Computed values

We ran GLLB-SC on Zn3SSe2 [Cmc21] (-1.5% biaxial strain in the (100) plane) and found that its mean electron mass is 0.15 m_e.
We ran GGA-PBEsol on Al2PBi [P3m1] (+1.6% biaxial strain in the (11-20) plane) and found that its volume is 26.2 Å³/atom.
When ordered CuIn0.5Ga0.5O2 [P-3m1, No. 164] (uniaxial [0001] strain of +1.5%) is calculated with GW (G₀W₀@PBE), the theoretical band gap is 1.50 eV.
We ran vdW-DF-cx on GeBi2Sb2I2 [R-3m] (remark: doubtful: the gap is so narrow that the bands may be inverted) and found that its mean electron mass is 0.07 m_e.